Simulation summary

Mo in place of Al at the Σ = 3 (112) symmetric tilt grain boundary (tilt axis [1-10]) in L1_2 Al3Sc, most stable site, one solute atom per 1.64 nm² by r²SCAN -> shortest Mo-Al distance from the solute 2.61 Å, shortest Mo-Sc distance from the solute 3.04 Å, Bader charge of the Mo solute -1.75 e, Hirshfeld magnetic moment of the Mo solute 0.00 μB, Voronoi volume of the Mo solute 18.3 Å³